{"formula": "CdZn2S2Se", "sg": "C222, orthorhombic", "case": "(001) plane strained biaxially by +1.5%, remaining dimensions unchanged", "xc": "GLLB-SC", "calculated smallest direct gap [eV]": 1.524}
{"formula": "Mg2V2O7", "sg": "C2/m, monoclinic", "xc": "HSEsol", "calculated smallest direct gap [eV]": 4.304}
{"formula": "NaCuHgSnSe4", "sg": "I-4", "xc": "HISS", "calculated smallest direct gap [eV]": 1.430}
{"formula": "Rb2KIrF6", "sg": "Fm-3m, cubic", "xc": "ωB97X", "calculated smallest direct gap [eV]": 9.982}
{"formula": "Pb2MgSnTe4", "sg": "R3m, rhombohedral", "case": "under biaxial strain of -2% in the (11-20) plane", "xc": "HSE", "calculated smallest direct gap [eV]": 0.825, "energy relative to the unstrained cell [meV/atom]": 6.628, "mean in-plane stress, positive in tension [GPa]": -1.730}
{"formula": "Ag2NaInI4", "sg": "P2/m, monoclinic", "xc": "GGA-PBEsol", "calculated smallest direct gap [eV]": 1.774}
{"formula": "ScInN2", "sg": "C2/m, monoclinic", "xc": "HSE", "calculated smallest direct gap [eV]": 2.567}
{"formula": "chalcopyrite ZnSiN2", "case": "under biaxial strain of -0.5% in the (001) plane", "xc": "r²SCAN", "calculated smallest direct gap [eV]": 4.000}
{"formula": "Ba3CaTe4", "sg": "Cmmm", "case": "+2% biaxial strain in the (001) plane, other dimensions held", "xc": "HSE", "calculated smallest direct gap [eV]": 2.347}
{"formula": "Cd2Zn3Se2Te3", "sg": "R3m, rhombohedral", "xc": "GGA-PBEsol", "calculated smallest direct gap [eV]": 0.195}
{"formula": "Al5PSb4", "sg": "R3m", "case": "at 3 GPa", "xc": "GGA-PBEsol", "calculated smallest direct gap [eV]": 0.321}
{"formula": "Sr2LuSbO6", "sg": "C2/m, monoclinic", "xc": "r²SCAN0", "calculated smallest direct gap [eV]": 6.819}
{"formula": "RbAu", "sg": "Fm-3m, cubic", "xc": "RS-DDH", "calculated smallest direct gap [eV]": 3.508}
{"formula": "CsAcS2", "sg": "P63/mmc", "xc": "HSE", "calculated smallest direct gap [eV]": 3.768}
{"formula": "ZnS", "sg": "P63mc", "case": "-0.5% uniaxial strain along [1-100]", "xc": "CAM-B3LYP", "calculated smallest direct gap [eV]": 6.020, "measured": "unstrained ZnS (β, F-43m): band gap = 3.54 eV (300 K)"}
{"formula": "Hf2N2Se", "sg": "Immm", "xc": "TPSS", "calculated smallest direct gap [eV]": 2.032}
{"formula": "CsTl2NbSe4", "sg": "I-42m, tetragonal", "case": "with the lattice vectors of RbTl2NbSe4", "xc": "DD-RSH-CAM", "calculated smallest direct gap [eV]": 3.046}
{"formula": "GaAl2B2As5", "sg": "Imm2, orthorhombic", "xc": "HSE", "calculated smallest direct gap [eV]": 1.108}
{"formula": "NaLiMgSe2", "sg": "I-4m2", "xc": "HSE", "calculated smallest direct gap [eV]": 3.038}
{"formula": "HRhS2", "sg": "Pmn21, orthorhombic", "xc": "HSE12", "calculated smallest direct gap [eV]": 2.049}
{"formula": "In2Ga2AlAs5", "sg": "I-4m2, tetragonal", "case": "under biaxial strain of +1.6% in the (001) plane", "xc": "HSE", "calculated smallest direct gap [eV]": 0.991, "energy relative to the unstrained cell [meV/atom]": 4.023, "mean in-plane stress, positive in tension [GPa]": 1.579}
{"formula": "Cd2SSe", "sg": "P-4m2, tetragonal", "case": "(110) plane strained biaxially by +4.5%, remaining dimensions unchanged", "xc": "B3LYP", "calculated smallest direct gap [eV]": 1.572}
{"formula": "Al2PSb", "sg": "R3m", "case": "at 4 GPa", "xc": "HSE", "calculated smallest direct gap [eV]": 1.278}
{"formula": "Cd4ZnS2Se3", "sg": "Imm2, orthorhombic", "xc": "PBE0", "calculated smallest direct gap [eV]": 2.390}
{"formula": "Cu2TiS3", "sg": "C2/m, monoclinic", "xc": "HISS+SOC", "calculated smallest direct gap [eV]": 1.723}
{"formula": "HgSc2SeTe3", "sg": "P1, triclinic", "case": "with the lattice vectors of HgAl2SeTe3", "xc": "HSE", "calculated smallest direct gap [eV]": 2.186}
{"formula": "K6AgAuO2", "sg": "P-6m2, hexagonal", "xc": "r²SCAN50", "calculated smallest direct gap [eV]": 4.290}
{"formula": "BaPbGe2O6", "sg": "Fm-3m, cubic", "xc": "HSE12", "calculated smallest direct gap [eV]": 2.036, "hole mass (harmonic mean over directions) [m_e]": 0.881}
{"formula": "BaZnLa2O5", "sg": "Immm", "xc": "HSE", "calculated smallest direct gap [eV]": 4.253}
{"formula": "LiNbO3-type MgTiO3", "sg": "R3c", "xc": "r²SCANh", "calculated smallest direct gap [eV]": 4.974, "measured": "MgTiO3 (geikielite, R-3): band gap = 3.7 eV"}
{"formula": "CdLa2SiO6", "sg": "R-3", "xc": "HSE", "calculated smallest direct gap [eV]": 5.878}
{"formula": "Mg2Cd3S5", "sg": "R3m", "case": "+1.5% biaxial strain in the (0001) plane, other dimensions held", "xc": "GGA-PBEsol", "calculated smallest direct gap [eV]": 1.529}